Calculated properties

When ScIrSn intermetallic (F-43m) is calculated with HSE06 (remark: without LO-TO splitting), the highest-frequency Γ mode without LO–TO splitting is 224 1/cm.
We ran PBEsol on Pd4Cu intermetallic (Fmmm) and found that its density of states within about 0.4 eV of the Fermi energy is 1.419 states/eV per atom.
When indium gallium aluminum antimonide (InGa3AlSb5) (R3m) is calculated with HSE06, the computed min. direct gap is 0.443 eV.
We ran PBEsol on yttrium hafnium zirconium antimonide (Y4HfZr3Sb4) (C2/m) and found that its cell volume per atom is 24.3 Å³/atom.
When In4N3Sb (Pm) is calculated with GAM, the enthalpy of formation is 0.51 eV/atom.
We ran LDA on Ga3AlSb3As (Cm) and found that its cell volume per atom is 26.5 Å³/atom.
When rubidium potassium scandium chloride (RbK2ScCl6) (R-3) (+1.5% uniaxial strain along [11-20], other dimensions held) is calculated with r2SCAN, the static relative permittivity is 5.7.
When Ti2SSe2Te (P3m1) is calculated with rVV10, the enthalpy of formation is -1.06 eV/atom.
We ran HSE06@PBE on Ga4P2AsSb (Pmm2) and found that its computed min. direct gap is 1.144 eV.
We ran r²SCAN+rVV10 on zinc tungsten sulfide (ZnWS4) (P2/c) and found that its Γ-point frequency of the computational cell's topmost phonon branch is 457.6 1/cm.
When RbLi2Sb (R-3m) is calculated with AM05, the electron band mass is 0.19 mₑ.
We ran r2SCAN on zircon-type HfSiO4 (+3% biaxial strain in the (001) plane, other dimensions held) and found that its avg. NN distance r_NN is 1.734 Å, its shortest center-to-vertex distance in the Hf coordination polyhedron is 2.198 Å and its longest Hf bond length in the first coordination shell is 2.263 Å.
We ran r2SCAN on Ag2HgPbS2Te2 (Fmm2) and found that its enthalpy of formation is -0.15 eV/atom.
When LaRhBN (P4/nmm) is calculated with LDA, the density of states within about 0.2 eV of the Fermi energy is 0.224 states/eV per atom.
As measured, unstrained MoRh (phase not stated) has a band gap of 0 eV (a metal, no gap). We ran HSE06 on B19 MoRh (+3% shear strain between [100] and [001]) and found that its computed E_gap is 0.00 eV.
We ran r²SCAN-L on D022 VAl3 (I4/mmm) (+1% biaxial strain in the (110) plane, other dimensions held) and found that its computed E_gap is 0.00 eV.
Experimentally, HfS2 (P-3m1) at ambient pressure has a band gap of 1.9 eV. When 1T-HfS2 (P-3m1) (at 1 GPa) is calculated with DD-PBE0, the computed E_gap is 1.52 eV.
When Y2ZnIn intermetallic (Amm2) is calculated with vdW-DF-cx, the density of states within about 0.2 eV of the Fermi energy is 1.047 states/eV per atom and the average band velocity magnitude at E_F is 2.678 10⁵ m/s.
When CsRbAg2BrCl3 (Cm) is calculated with r2SCAN (remark: without LO-TO splitting), the highest-frequency Γ mode without LO–TO splitting is 213 1/cm.
We ran PBEsol on WC-type ZrSe (P-6m2) and found that its density of states within about 0.2 eV of the Fermi energy is 0.103 states/eV per atom, its Hill shear modulus is 80.04 GPa, its Young's modulus (Voigt–Reuss–Hill average) is 199.6 GPa, its C11 is 189.9 GPa, its C12 is 80.84 GPa and its C13 is 101.9 GPa.
When Nb3CrRu4 intermetallic (Im-3m) is calculated with PET-OMat-S (machine-learned potential), the cell volume per atom is 15.5 Å³/atom.
We ran HISS+SOC on cadmium mercury zinc telluride (Cd3HgZn2Te6) (P3m1) and found that its electron band mass is 0.09 mₑ.
When MgCdS2 (C2/m) is calculated with PBEsol, the mean clamped-ion dielectric constant is 6.070 and the polarization-averaged long-wavelength refractive index is 2.464.
We ran HSE06 on yttrium indium nitride (Y2InN) (P63/mmc) and found that its computed E_gap is 0.00 eV.